Calculated properties

Calculations on monoclinic KYSiSe4 (P2_1) with HSE06 yield a mean nearest-neighbor distance dNN(Se) of 2.261 Å. Calculations on triclinic AgGaP2Se5S (P1) with HSE06+D3 yield a mean nearest-neighbor distance dNN(Se) of 2.191 Å. Calculations on monoclinic BeCd4Se2S3 (C2) with r²SCAN yield a mean nearest-neighbor distance dNN(Se) of 2.276 Å and a mean nearest-neighbor distance dNN(S) of 2.257 Å. With r²SCAN, we obtain for monoclinic Cu2GaBSe3S (Pm) a mean nearest-neighbor distance dNN(Se) of 2.116 Å and a mean nearest-neighbor distance dNN(S) of 1.949 Å.